Calculations on monoclinic Ag5Pd3 (P2/m) with r²SCAN+rVV10 yield an atomic volume of 16 Å³/atom.
Calculations on trigonal GaB2NSb2 (P3m1) with PET-MAD-S 1.6 (machine-learned potential) yield an atomic volume of 16 Å³/atom.
With GAM, we obtain for monoclinic Ba2InSnAs (P2_1/m) an atomic volume of 38 Å³/atom.
Calculations on C2HgN2Se2 (P21/c) (-3% uniaxial strain along [010]) with PET-OMAD-S+D3(BJ) (machine-learned potential) yield an atomic volume of 19 Å³/atom.